DFT results

* S1 Si3 Th4 (201) surface (Cmmm, no. 65): RPBE adsorption energy of whole NH3 in RPBE -0.73 eV
* L11 NiCu (01-12) surface: RPBE adsorption energy of whole NH3 in RPBE -0.40 eV
* As1 Sc3 Te2 (01-12) surface (R-3m, no. 166): RPBE adsorption energy of whole NH3 in RPBE -0.78 eV
* TiNb4C4 (C2/m), (101) surface: RPBE adsorption energy of whole NH3 in RPBE -0.63 eV
* MgGa2SiAs4 (I-42m), (102) surface: RPBE adsorption energy of whole NH3 in RPBE -0.91 eV
* La2AuZn3 (Fmmm), (111) surface: RPBE adsorption energy of whole NH3 in RPBE -0.57 eV
* B3 Nb1 Ti1 (010) surface (Cmcm, no. 63): RPBE adsorption energy of whole NH3 in RPBE -0.78 eV
* CoNi2 (Immm), (110) surface: RPBE adsorption energy of whole NH3 in RPBE -0.43 eV
* L12 Mn3Sb (111) surface: RPBE adsorption energy of whole NH3 in RPBE -0.17 eV